When the band of the antisymmetric C-H stretch of CH3 bonded to O (2 modes per cell) at the reacting site after the step O-H* + Hf(MeCp)2Me(OMe) → O-Hf(MeCp)2(OMe)* + CH4 on α-cristobalite SiO2(101) surface with 4.9 single silanol groups per nm² (supercell cross-section 1.6 nm²) is calculated with r²SCAN+rVV10 (remark: such values missed their lab check in r2SCAN+rVV10; the product may have lower forms), the harmonic wavenumber of the band's lowest mode is 3049 cm-1 and the harmonic wavenumber of the band's highest mode is 3067 cm-1.

We ran r²SCAN+rVV10 on the band of the scissor of NH2 bonded to Si (3 modes per cell) at the reacting site after the step N-H* + MoO2Cl2 → N-MoO2Cl* + HCl on fully passivated Si(100)-2×1 with one NH2 on each dimer atom along one side of the row and one H on each along the other (supercell cross-section 1.2 nm²) (remark: the product may have lower forms) and found that its harmonic wavenumber of the band's lowest mode is 1549 cm-1 and its harmonic wavenumber of the band's highest mode is 1571 cm-1.

When the band of the antisymmetric Mo-F stretch of F bonded to Mo (mixed with the motion of the slab's own bonds; the higher in wavenumber of 2 such; 2 modes per cell) at the reacting site after the step N-MoF5* + NH3 → N-MoF4(NH2)* + HF (earlier: MoF6 binds at N-H and loses F as HF; one surface proton had also moved) on (0001) surface of β-Si3N4 bearing 6.0 NH2 and 6.0 NH per square nanometer (supercell cross-section 1.5 nm²) is calculated with r²SCAN+rVV10 (remark: such values missed their lab check in r2SCAN+rVV10; the product may have lower forms; less sure, as it couples to atoms that were held), the harmonic wavenumber of the band's lowest mode is 539 cm-1, the harmonic wavenumber of the band's highest mode is 569 cm-1, the harmonic wavenumber (as seen by a field normal to the surface) is 539 cm-1 and the harmonic wavenumber (as seen by a field parallel to the surface) is 553 cm-1.